DFT results

Mo2S2SeTe (Pm), sheet, 2 layers by r2SCAN+D3(BJ) -> mean distance to the closest neighbouring atom 2.471 angstrom, vertical distance between the top and bottom atoms 10.15 angstrom, mean interlayer distance 6.626 angstrom
tetragonal CrY2MgB (P4/mmm) by HSE06 -> mean density of states in a window of roughly ±0.4 eV centred on EF 0.566 states/eV per atom, spin polarization ratio near the Fermi energy -56.33 %, Hill-averaged shear modulus GH 35.95 GPa, VRH-averaged elastic modulus E 90.76 GPa, elastic constant C11 145.8 GPa, elastic constant C12 20.69 GPa
tetragonal ordered ZnS0.5Se0.25Te0.25 (P-4m2), As-for-S substitution, 1 in 8 by PBEsol -> energy of substitution 1.99 eV
hexagonal lanthanum(III) oxide (P-3m1), (10-11) slab, 11.8 Å film by r2SCAN -> ionisation energy 2.22 eV